Computed values

Task: estimate the rev-vdW-DF2 result for 1T-tantalum diselenide (uniaxially strained by -2% along [11̄00]).
Answer: density of states N(E) averaged over approximately E_F ± 0.2 eV 0.512 states/eV per atom, mean Fermi velocity ⟨v_F⟩ 5.338 10⁵ m/s, E(ε) − E(0) 3.752 meV atom⁻¹ and σ (uniaxial, tension positive) -2.679 GPa

Task: estimate the WC result for hexagonal Cu₃Ru₅ (P6̄m2, No. 187) (at the lattice parameters of Ru₅Pt₃).
Answer: density of states N(E) averaged over approximately E_F ± 0.2 eV 0.798 states/eV per atom

Task: estimate the r2SCAN meta-GGA result for Hf2InGa (P4/mmm).
Answer: density of states N(E) averaged over approximately E_F ± 0.2 eV 0.597 states/eV per atom

Task: estimate the HSE03 result for Hf3TiC4 (Pm-3m).
Answer: density of states N(E) averaged over approximately E_F ± 0.2 eV 0.069 states/eV per atom

Task: estimate the PBEsol+SOC result for hexagonal Al₂Hf (P6/mmm, No. 191) (at the lattice parameters of YAl₂).
Answer: density of states N(E) averaged over approximately E_F ± 0.2 eV 0.480 states/eV per atom

Task: estimate the r²SCAN+D3(BJ) result for rhombohedral In₃C₂ (R3̄m, No. 166).
Answer: density of states N(E) averaged over approximately E_F ± 0.2 eV 0.445 states/eV per atom

Q: What does TM give for rhombohedral PdB₄ (R3̄m, No. 166)?
A: The density of states N(E) averaged over approximately E_F ± 0.2 eV is 0.119 states/eV per atom.

Q: What does HSE06 hybrid DFT give for tetragonal Al₄Cu₂Rh (I4/mmm, No. 139)?
A: The density of states N(E) averaged over approximately E_F ± 0.2 eV is 0.230 states/eV per atom.

Task: estimate the HSE06 hybrid DFT result for trigonal Ga₂Ir₂YMg (P3̄m1, No. 164) (+2% equibiaxial strain in (0001)).
Answer: density of states N(E) averaged over approximately E_F ± 0.2 eV 0.186 states/eV per atom, E(ε) − E(0) 12.94 meV atom⁻¹ and average in-plane normal stress (+ tensile, − compressive) 5.306 GPa

Task: estimate the AM05 result for tetragonal W₂Zr₃ (I4/mmm, No. 139).
Answer: density of states N(E) averaged over approximately E_F ± 0.2 eV 1.490 states/eV per atom

Task: estimate the MS2 result for tetragonal Ga₂TiMg (P4/mmm, No. 123).
Answer: density of states N(E) averaged over approximately E_F ± 0.2 eV 0.360 states/eV per atom and mean Fermi velocity ⟨v_F⟩ 5.540 10⁵ m/s

Q: What does DFT (PBEsol) give for trigonal Lu₂CaS₃ (P3̄m1, No. 164)?
A: The density of states N(E) averaged over approximately E_F ± 0.2 eV is 0.306 states/eV per atom.

Q: What does DFT (PBEsol) give for MgSc2Ti (P4/mmm)?
A: The density of states N(E) averaged over approximately E_F ± 0.2 eV is 1.073 states/eV per atom, the mean Fermi velocity ⟨v_F⟩ is 1.899 10⁵ m/s, the Hill shear modulus is 34.57 GPa, the polycrystalline Young's modulus (Hill) is 87.23 GPa, the C11 is 112.7 GPa and the C12 is 20.15 GPa.

Q: What does DFT (PBEsol) give for cubic PtNiGe (F4̄3m, No. 216)?
A: The density of states N(E) averaged over approximately E_F ± 0.2 eV is 0.564 states/eV per atom and the mean Fermi velocity ⟨v_F⟩ is 5.166 10⁵ m/s.

Q: What does HSE06 hybrid DFT give for trigonal YLa₂O₃ (P3̄m1, No. 164) (ε_biax = +2.4% in the (0001) plane, all other strains zero)?
A: The density of states N(E) averaged over approximately E_F ± 0.2 eV is 0.419 states/eV per atom, the E(ε) − E(0) is 15.69 meV atom⁻¹ and the average in-plane normal stress (+ tensile, − compressive) is 6.405 GPa.

Q: What does DFT (PBEsol) give for TaAu (P4/nmm)?
A: The density of states N(E) averaged over approximately E_F ± 0.2 eV is 0.986 states/eV per atom and the mean Fermi velocity ⟨v_F⟩ is 2.931 10⁵ m/s.